First-principles data

With HSE, we obtain for Sn replacing In in InN (charge +1) a tin–nitrogen distance for the 4 closest nitrogen neighbors of 2.08 Å and a Sn–N bond-stretching force constant (4 nearest N neighbours) of 9.6 eV/Å².
With GGA-PBEsol, we obtain for Sn replacing Si in beta-Si3N4 (space group P63/m, #176) (charge -2, Sn relaxed off the site, like an interstitial beside a vacancy) (remark: its small supercell probably lowers the symmetry) a distance r(Sn–N) to the nearest N (counting atoms neighbouring Sn or its initial position) of 2.13 Å, a Sn–N stretching force constant for the nearest N among the neighbors of Sn and of its initial site of 8.0 eV/Å², a Sn–N distance for the 2nd to 3rd nearest N atoms among the neighbors of Sn and of its initial site of 2.18 Å, a Sn–N stretching force constant for the 2nd to 3rd nearest N atoms among the neighbors of Sn and of its initial site of 6.2 eV/Å², an interatomic distance between Sn and the 4th nearest of the nitrogen atoms neighboring it or its starting position of 3.62 Å and a longitudinal spring constant between tin and its 4th nearest nitrogen atom among the neighbors of its relaxed and initial positions of -0.6 eV/Å².
With r²SCAN, we obtain for Sn replacing Ga in GaN (charge +1) a tin–nitrogen distance for the 3 closest nitrogen neighbors of 2.04 Å, a Sn–N bond-stretching force constant (3 nearest N neighbours) of 12.8 eV/Å², a 4th shortest Sn–N interatomic distance of 2.06 Å and a k_stretch(Sn–N) for the 4th nearest N of 11.9 eV/Å².